Simulation summary

Task: estimate the r2SCAN+D3(BJ) result for LuInTa2O8 [P2] (remark: doubtful: it includes the strain energy of another functional's geometry).
Answer: energy of mixing from InTaO4 and LuTaO4 in the P2/c structure 10.05 meV/atom